Simulation summary

Within AMSET without the carriers' screening of phonons (r²SCAN's bands fitted to HSE06's, with spin-orbit coupling), CsLaZnTe₃ (Cmcm) is found to have an AMSET-calculated hole mobility μh at 900 K of 3 cm2/V·s, a maximum p-type power factor at 900 K from AMSET of 3.0 μW/(cm K²), a thermoelectric power from AMSET for 10¹⁹ holes/cm³ at 900 K of 449 uV/K, a maximum p-type thermoelectric figure of merit at 900 K (assumed κL) of 0.24, an AMSET hole mobility along the second-best axis at 900 K of 1 cm2/V·s and an intrinsic hole–polar-phonon scattering rate at 900 K of 611.2 per ps.
NaBeSb (P6₃/mmc) was studied in AMSET without the carriers' screening of phonons (r²SCAN's bands fitted to HSE06's, with spin-orbit coupling), where its AMSET-calculated hole mobility μh at 900 K equals 26 cm2/V·s, its maximum p-type power factor at 900 K from AMSET equals 20.1 μW/(cm K²), its thermoelectric power from AMSET for 10¹⁹ holes/cm³ at 900 K equals 384 uV/K, its maximum p-type thermoelectric figure of merit at 900 K (assumed κL) equals 0.78, its AMSET hole mobility along the second-best axis at 900 K equals 38 cm2/V·s and its intrinsic hole–polar-phonon scattering rate at 900 K equals 160.0 per ps.
Cu2SnBr6 (R-3) was studied in AMSET without the carriers' screening of phonons (r²SCAN's bands fitted to HSE06's, with spin-orbit coupling), where its AMSET-calculated hole mobility μh at 900 K equals 1 cm2/V·s, its maximum p-type power factor at 900 K from AMSET equals 5.6 μW/(cm K²), its thermoelectric power from AMSET for 10¹⁹ holes/cm³ at 900 K equals 625 uV/K, its maximum p-type thermoelectric figure of merit at 900 K (assumed κL) equals 0.45, its AMSET hole mobility along the second-best axis at 900 K equals 1 cm2/V·s and its intrinsic hole–polar-phonon scattering rate at 900 K equals 443.9 per ps.
Within AMSET without the carriers' screening of phonons (r²SCAN's bands fitted to HSE06's, with spin-orbit coupling), MgCdZn₂Te₄ (I4̄) (temperature: 900, bands: hse06, carriers: holes, doping: 19) is found to have an AMSET-calculated hole mobility μh at 900 K of 15 cm2/V·s, an AMSET hole mobility along the second-best axis at 900 K of 15 cm2/V·s, a Fröhlich scattering fraction for holes in the impurity-free crystal at 900 K of 93 %, an intrinsic hole–polar-phonon scattering rate at 900 K of 167.1 per ps, a μh (p = 10¹⁹ cm⁻³, 900 K, AMSET) of 14 cm2/V·s and a hole conductivity σp from AMSET (10¹⁹ holes/cm³, 900 K) of 22 S/cm.
Within AMSET without the carriers' screening of phonons (r²SCAN's bands fitted to HSE06's, with spin-orbit coupling), Pb₂SeS (R3̄m) is found to have an AMSET-calculated hole mobility μh at 900 K of 65 cm2/V·s, a maximum p-type power factor at 900 K from AMSET of 19.7 μW/(cm K²), a thermoelectric power from AMSET for 10¹⁹ holes/cm³ at 900 K of 199 uV/K, a maximum p-type thermoelectric figure of merit at 900 K (assumed κL) of 0.65, an AMSET hole mobility along the second-best axis at 900 K of 67 cm2/V·s and an intrinsic hole–polar-phonon scattering rate at 900 K of 159.1 per ps.
Within AMSET, without screening, in r²SCAN with spin-orbit coupling, Na₃TeF (Pm3̄m) (temperature: 900, carriers: holes, doping: 19) is found to have an AMSET-calculated hole mobility μh at 900 K of 1 cm2/V·s, a thermoelectric power from AMSET for 10¹⁹ holes/cm³ at 900 K of 654 uV/K and a maximum p-type power factor at 900 K from AMSET of 10.8 μW/(cm K²).
Within AMSET without the carriers' screening of phonons (r²SCAN's bands fitted to HSE06's, with spin-orbit coupling), Cs₂AgTaTe₄ (Fddd) is found to have an AMSET-calculated hole mobility μh at 900 K of 1 cm2/V·s, a maximum p-type power factor at 900 K from AMSET of 2.9 μW/(cm K²), a thermoelectric power from AMSET for 10¹⁹ holes/cm³ at 900 K of 513 uV/K, a maximum p-type thermoelectric figure of merit at 900 K (assumed κL) of 0.23, an AMSET hole mobility along the second-best axis at 900 K of 1 cm2/V·s and an intrinsic hole–polar-phonon scattering rate at 900 K of 647.2 per ps.
Within AMSET without the carriers' screening of phonons (r²SCAN's bands fitted to HSE06's, with spin-orbit coupling), ZnBeSe₂ (I4̄2d) is found to have an AMSET-calculated hole mobility μh at 900 K of 11 cm2/V·s, a maximum p-type power factor at 900 K from AMSET of 17.0 μW/(cm K²), a thermoelectric power from AMSET for 10¹⁹ holes/cm³ at 900 K of 468 uV/K, a maximum p-type thermoelectric figure of merit at 900 K (assumed κL) of 0.80, an AMSET hole mobility along the second-best axis at 900 K of 11 cm2/V·s and an intrinsic hole–polar-phonon scattering rate at 900 K of 207.1 per ps.
Within AMSET without the carriers' screening of phonons (r²SCAN's bands fitted to HSE06's, with spin-orbit coupling), La₃BiS₆ (R3̄) is found to have an AMSET-calculated hole mobility μh at 900 K of 1 cm2/V·s, a maximum p-type power factor at 900 K from AMSET of 1.4 μW/(cm K²), a thermoelectric power from AMSET for 10¹⁹ holes/cm³ at 900 K of 491 uV/K, a maximum p-type thermoelectric figure of merit at 900 K (assumed κL) of 0.12, an AMSET hole mobility along the second-best axis at 900 K of 1 cm2/V·s and an intrinsic hole–polar-phonon scattering rate at 900 K of 899.4 per ps.
Mg₃ZnTe₄ (P4̄3m) (temperature: 900, bands: hse06, carriers: holes, doping: 19) was studied in AMSET without the carriers' screening of phonons (r²SCAN's bands fitted to HSE06's, without spin-orbit coupling), where its AMSET-calculated hole mobility μh at 900 K equals 6 cm2/V·s, its AMSET hole mobility along the second-best axis at 900 K equals 6 cm2/V·s, its Fröhlich scattering fraction for holes in the impurity-free crystal at 900 K equals 87 %, its intrinsic hole–polar-phonon scattering rate at 900 K equals 303.1 per ps, its μh (p = 10¹⁹ cm⁻³, 900 K, AMSET) equals 5 cm2/V·s and its hole conductivity σp from AMSET (10¹⁹ holes/cm³, 900 K) equals 8 S/cm.
ScSbS₃ (Pnma) (temperature: 900, bands: hse06, carriers: holes, doping: 19) was studied in AMSET without the carriers' screening of phonons (r²SCAN's bands fitted to HSE06's, with spin-orbit coupling), where its AMSET-calculated hole mobility μh at 900 K equals 2 cm2/V·s, its AMSET hole mobility along the second-best axis at 900 K equals 2 cm2/V·s, its Fröhlich scattering fraction for holes in the impurity-free crystal at 900 K equals 97 %, its intrinsic hole–polar-phonon scattering rate at 900 K equals 520.8 per ps, its μh (p = 10¹⁹ cm⁻³, 900 K, AMSET) equals 2 cm2/V·s and its hole conductivity σp from AMSET (10¹⁹ holes/cm³, 900 K) equals 3 S/cm.
Within AMSET without the carriers' screening of phonons (r²SCAN's bands fitted to HSE06's, with spin-orbit coupling), CdBe₂Te₃ (Cc) is found to have an AMSET-calculated hole mobility μh at 900 K of 22 cm2/V·s, a maximum p-type power factor at 900 K from AMSET of 16.4 μW/(cm K²), a thermoelectric power from AMSET for 10¹⁹ holes/cm³ at 900 K of 418 uV/K, a maximum p-type thermoelectric figure of merit at 900 K (assumed κL) of 0.89, an AMSET hole mobility along the second-best axis at 900 K of 22 cm2/V·s and an intrinsic hole–polar-phonon scattering rate at 900 K of 131.5 per ps.
AgZn3InS5 (P1) was studied in AMSET without the carriers' screening of phonons (r²SCAN's bands fitted to HSE06's, with spin-orbit coupling), where its AMSET-calculated hole mobility μh at 900 K equals 2 cm2/V·s, its maximum p-type power factor at 900 K from AMSET equals 5.0 μW/(cm K²), its thermoelectric power from AMSET for 10¹⁹ holes/cm³ at 900 K equals 516 uV/K, its maximum p-type thermoelectric figure of merit at 900 K (assumed κL) equals 0.39, its AMSET hole mobility along the second-best axis at 900 K equals 2 cm2/V·s and its intrinsic hole–polar-phonon scattering rate at 900 K equals 390.4 per ps.
In2TeS2 (I41md) was studied in AMSET without the carriers' screening of phonons (r²SCAN's bands fitted to HSE06's, with spin-orbit coupling), where its AMSET-calculated hole mobility μh at 900 K equals 0.0 cm2/V·s, its maximum p-type power factor at 900 K from AMSET equals 1.2 μW/(cm K²), its thermoelectric power from AMSET for 10¹⁹ holes/cm³ at 900 K equals 574 uV/K, its maximum p-type thermoelectric figure of merit at 900 K (assumed κL) equals 0.11, its AMSET hole mobility along the second-best axis at 900 K equals 0.0 cm2/V·s and its intrinsic hole–polar-phonon scattering rate at 900 K equals 694.6 per ps.
Sr₃P₄ (Fdd2) (temperature: 900, bands: hse06, carriers: holes, doping: 19) was studied in AMSET without the carriers' screening of phonons (r²SCAN's bands fitted to HSE06's, with spin-orbit coupling), where its AMSET-calculated hole mobility μh at 900 K equals 1 cm2/V·s, its AMSET hole mobility along the second-best axis at 900 K equals 2 cm2/V·s, its Fröhlich scattering fraction for holes in the impurity-free crystal at 900 K equals 94 %, its intrinsic hole–polar-phonon scattering rate at 900 K equals 445.5 per ps, its μh (p = 10¹⁹ cm⁻³, 900 K, AMSET) equals 1 cm2/V·s and its hole conductivity σp from AMSET (10¹⁹ holes/cm³, 900 K) equals 2 S/cm.
Ba₅(BO₃)₃(CN) (C222₁) was studied in AMSET without the carriers' screening of phonons (r²SCAN's bands fitted to HSE06's, with spin-orbit coupling), where its AMSET-calculated hole mobility μh at 900 K equals 0.0 cm2/V·s, its maximum p-type power factor at 900 K from AMSET equals 0.2 μW/(cm K²), its thermoelectric power from AMSET for 10¹⁹ holes/cm³ at 900 K equals 556 uV/K, its maximum p-type thermoelectric figure of merit at 900 K (assumed κL) equals 0.02, its AMSET hole mobility along the second-best axis at 900 K equals 0.0 cm2/V·s and its intrinsic hole–polar-phonon scattering rate at 900 K equals 2638.4 per ps.
Within AMSET without the carriers' screening of phonons (r²SCAN's bands fitted to HSE06's, with spin-orbit coupling), SnGe2O6 (P42/mnm) (temperature: 900, bands: hse06, carriers: holes, doping: 19) is found to have an AMSET-calculated hole mobility μh at 900 K of 1 cm2/V·s, an AMSET hole mobility along the second-best axis at 900 K of 2 cm2/V·s, a Fröhlich scattering fraction for holes in the impurity-free crystal at 900 K of 100 %, an intrinsic hole–polar-phonon scattering rate at 900 K of 696.1 per ps, a μh (p = 10¹⁹ cm⁻³, 900 K, AMSET) of 1 cm2/V·s and a hole conductivity σp from AMSET (10¹⁹ holes/cm³, 900 K) of 2 S/cm.
Ba3Sn2 (P43212) was studied in AMSET without the carriers' screening of phonons (r²SCAN's bands fitted to HSE06's, with spin-orbit coupling), where its AMSET-calculated hole mobility μh at 900 K equals 2 cm2/V·s, its maximum p-type power factor at 900 K from AMSET equals 5.2 μW/(cm K²), its thermoelectric power from AMSET for 10¹⁹ holes/cm³ at 900 K equals 102 uV/K, its maximum p-type thermoelectric figure of merit at 900 K (assumed κL) equals 0.42, its AMSET hole mobility along the second-best axis at 900 K equals 2 cm2/V·s and its intrinsic hole–polar-phonon scattering rate at 900 K equals 186.8 per ps.
Within AMSET without the carriers' screening of phonons (r²SCAN's bands fitted to HSE06's, with spin-orbit coupling), MgZn4Te5 (I-4) (temperature: 900, bands: hse06, carriers: holes, doping: 19) is found to have an AMSET-calculated hole mobility μh at 900 K of 17 cm2/V·s, an AMSET hole mobility along the second-best axis at 900 K of 17 cm2/V·s, a Fröhlich scattering fraction for holes in the impurity-free crystal at 900 K of 94 %, an intrinsic hole–polar-phonon scattering rate at 900 K of 157.7 per ps, a μh (p = 10¹⁹ cm⁻³, 900 K, AMSET) of 15 cm2/V·s and a hole conductivity σp from AMSET (10¹⁹ holes/cm³, 900 K) of 25 S/cm.
CaGeSe₂ (R3̄m) (temperature: 900, bands: hse06, carriers: holes, doping: 19) was studied in AMSET without the carriers' screening of phonons (r²SCAN's bands fitted to HSE06's, with spin-orbit coupling), where its AMSET-calculated hole mobility μh at 900 K equals 4 cm2/V·s, its AMSET hole mobility along the second-best axis at 900 K equals 4 cm2/V·s, its Fröhlich scattering fraction for holes in the impurity-free crystal at 900 K equals 99 %, its intrinsic hole–polar-phonon scattering rate at 900 K equals 584.3 per ps, its μh (p = 10¹⁹ cm⁻³, 900 K, AMSET) equals 4 cm2/V·s and its hole conductivity σp from AMSET (10¹⁹ holes/cm³, 900 K) equals 6 S/cm.
Al₂CS (I4̄2d) was studied in AMSET without the carriers' screening of phonons (r²SCAN's bands fitted to HSE06's, with spin-orbit coupling), where its AMSET-calculated hole mobility μh at 900 K equals 6 cm2/V·s, its maximum p-type power factor at 900 K from AMSET equals 27.2 μW/(cm K²), its thermoelectric power from AMSET for 10¹⁹ holes/cm³ at 900 K equals 575 uV/K, its maximum p-type thermoelectric figure of merit at 900 K (assumed κL) equals 1.28, its AMSET hole mobility along the second-best axis at 900 K equals 7 cm2/V·s and its intrinsic hole–polar-phonon scattering rate at 900 K equals 251.9 per ps.
Within AMSET without the carriers' screening of phonons (r²SCAN's bands fitted to HSE06's, with spin-orbit coupling), Ba₃ZnO₄ (R3̄c) (temperature: 900, bands: hse06, carriers: holes, doping: 19) is found to have an AMSET-calculated hole mobility μh at 900 K of 0.0 cm2/V·s, an AMSET hole mobility along the second-best axis at 900 K of 1 cm2/V·s, a Fröhlich scattering fraction for holes in the impurity-free crystal at 900 K of 98 %, an intrinsic hole–polar-phonon scattering rate at 900 K of 1573.7 per ps, a μh (p = 10¹⁹ cm⁻³, 900 K, AMSET) of 0.0 cm2/V·s and a hole conductivity σp from AMSET (10¹⁹ holes/cm³, 900 K) of 1 S/cm.
Within AMSET without the carriers' screening of phonons (r²SCAN's bands fitted to HSE06's, with spin-orbit coupling), CdZnGe2P4 (I-4) is found to have an AMSET-calculated hole mobility μh at 900 K of 47 cm2/V·s, a maximum p-type power factor at 900 K from AMSET of 57.2 μW/(cm K²), a thermoelectric power from AMSET for 10¹⁹ holes/cm³ at 900 K of 486 uV/K, a maximum p-type thermoelectric figure of merit at 900 K (assumed κL) of 2.05, an AMSET hole mobility along the second-best axis at 900 K of 45 cm2/V·s and an intrinsic hole–polar-phonon scattering rate at 900 K of 57.6 per ps.
Within AMSET without the carriers' screening of phonons (r²SCAN's bands fitted to HSE06's, with spin-orbit coupling), MgZn₂O₃ (Cmc2₁) is found to have an AMSET-calculated hole mobility μh at 900 K of 1 cm2/V·s, a maximum p-type power factor at 900 K from AMSET of 5.3 μW/(cm K²), a thermoelectric power from AMSET for 10¹⁹ holes/cm³ at 900 K of 624 uV/K, a maximum p-type thermoelectric figure of merit at 900 K (assumed κL) of 0.42, an AMSET hole mobility along the second-best axis at 900 K of 1 cm2/V·s and an intrinsic hole–polar-phonon scattering rate at 900 K of 705.2 per ps.